Calculated properties

| crystal | system | method | remark | electron barrier (interface that the polarization points away from) [eV] | electron barrier (interface that the polarization points toward) [eV] | hole barrier (interface that the polarization points away from) [eV] | hole barrier (interface that the polarization points toward) [eV] |
|---|---|---|---|---|---|---|---|
| (001)-oriented polar orthorhombic Hf0.5Zr0.5O2 (space group Pca2_1) between short-circuited titanium-terminated TiN(111) electrodes | 8 cation planes thick, ordered alloy, rock-salt TiN strained to fit the film, abrupt single-domain model, polarization counted from cubic fluorite, with Sc in place of all the outermost cations and 1/2 O removed for each outermost cation at its top interface, polarized away from the top interface | HSE06 band edges on the r2SCAN+rVV10 line-up | this method missed its lab check; the film became distorted at an interface | 2.39 | 0.81 | 3.35 | 4.93 |
| polar orthorhombic Hf0.5Zr0.5O2(111) thin film (space group Pca2_1) with platinum (111) top and bottom electrodes shorted together | 6 cation planes thick, ordered alloy, fcc Pt strained to fit the film, abrupt single-domain model, polarization counted from cubic fluorite, with 1 O added for each outermost cation at its top interface, polarized away from the top interface | r2SCAN+rVV10 | the same calculation in HSE06 missed its lab check; an electrode reconstructed | 3.06 | 2.40 | 1.51 | 2.17 |